DFT results

r2SCAN gives Ti2Co4InAl (space group P4/mmm) (remark: doubtful) a reflectance at 589 nm of 54.78 %, a refractive index at 193 nm of 1.723 and an extinction coefficient at 193 nm of 1.988.

PBEsol+DMFT predicts that TaCo4Cu (space group F-43m) has a largest lasting moment of a d shell in the paramagnet of 0.362 μB, a largest instantaneous moment of a d shell of 1.467 μB and a mass enhancement of the quasiparticles of 1.603.

r2SCAN predicts that Li3Zn (space group Fm-3m) has a density of states within about 0.2 eV of the Fermi level of 0.431 states/eV per atom, a mean Fermi velocity of 7.936 10⁵ m/s, a shear modulus (Hill average) of 8.45 GPa, a Young's modulus (Hill average) of 22.71 GPa, an elastic constant C11 of 26.49 GPa and an elastic constant C12 of 22.89 GPa.

HSE06 gives Y2Zr6SO (space group Fm-3m) a calculated band gap of 0.00 eV.

rev-vdW-DF2 predicts that AsFI2 (space group Cm) has a bulk modulus of 11 GPa.

mBEEF gives PbCd2SnS4 (space group Pmmm) a volume of 23.1 Å³ per atom.

M11-L predicts that hcp Cu has a density of states within about 0.2 eV of the Fermi level of 0.280 states/eV per atom and a mean Fermi velocity of 11.67 10⁵ m/s.

r2SCAN gives Sn3V3C4Ge2 (space group Pmm2) a density of states within about 0.4 eV of the Fermi level of 0.619 states/eV per atom.

r2SCAN gives FeRu2 (space group I4/mmm) a density of states within about 0.4 eV of the Fermi level of 0.932 states/eV per atom and a largest spin moment on one atom of 2.925 μB.

r2SCAN+D3(BJ) predicts that In2GaSe2S (space group P3m1) (+2.4% [1-100]/[0001] shear strain) has a mean electron effective mass of 0.14 electron masses.

AM05 predicts that Ni2Cu3 (space group Immm) (+1% biaxial strain in the (100) plane) has a net magnetic moment of 0.04 μB per atom.

PBEsol+DMFT gives perovskite-type Mn4C (space group Pm-3m) a largest lasting moment of a d shell in the paramagnet of 2.569 μB and a largest instantaneous moment of a d shell of 3.142 μB.

HSE06 predicts that PdTa2Te5Se (space group Cm) (remark: doubtful: it includes the strain energy of another functional's geometry) has a formation energy of -0.52 eV per atom.

PBEsol predicts that TaZn3 (space group P-6m2) has an elastic Debye temperature of 263.9 K.

r2SCAN+rVV10 predicts that HfMoSe3Te (space group Pm) has a calculated band gap of 0.00 eV.

MACE-MPA-0 (machine-learned potential) predicts that Cd5BeS5Te (space group P3m1) has an elastic constant C44 of 12.12 GPa and a Poisson's ratio (Hill average) of 0.396.